Computed values

Compound; System; Method; Remark; Result
amorphous InGaZnO4 of low density (5.53 g/cm³); "O atom (bonded to 1 In, 1 Ga and 2 Zn; 3.61 Å from the defect) at interstitial H (charge -1; as H on metal; nearest metals Zn at 1.7 Å, In at 1.9 Å, Zn at 2.9 Å, In at 2.9 Å and In at 3.4 Å)"; r²SCAN; "such values missed their lab check; a learned potential made the glass; usually not the lowest form at this charge"; "quadrupole coupling C_Q of ¹⁷O -3.64 MHz; field-gradient asymmetry η 0.58"
amorphous In-Zn-O with In:Zn = 1:5; O atom (bonded to 4 Zn at 1.86 to 2.05 Å), defect-free, quenched sample 2; r²SCAN with semicore states; "such values missed their lab check; a learned potential made the glass"; quadrupole coupling C_Q of ¹⁷O -2.72 MHz